First-principles data

According to r2SCAN+rVV10, Zr(NMe2)4 adsorbed on bare TiN(111), ending in Ti (associative (non-dissociative) adsorption at 0.68 nm⁻²) (remark: the slab's magnetism is unchecked; the slab's magnetism is probably much exaggerated; at best metastable, as a reacted form is lower in r2SCAN+rVV10) has a length of the shortest adsorbate-to-surface N-Ti bond of 2.22 Å, a largest Δd(Zr-N) on adsorption of 0.191 Å, a largest Δd(C-H) on adsorption of 0.021 Å and a largest Δd(C-N) on adsorption of 0.019 Å.

At the rev-vdW-DF2 level, N$_{2}$H$_{4}$ on unpassivated, bare Ti(0001) (associative (non-dissociative) adsorption at 0.84 nm⁻²) (remark: the program warned about an electronic state; at best metastable, as a reacted form is lower in r2SCAN+rVV10) shows a length of the shortest adsorbate-to-surface N-Ti bond of 2.25 Å.